Computed values

tetragonal Ti2CN (I41/amd), In diffusion by exchange with a vacancy, ordered alloy, substitutional on the Ti site, paired with a Ti vacancy | r2SCAN meta-GGA (remark: not checked against measurements) | solute-vacancy binding energy (positive if they attract) 0.14 eV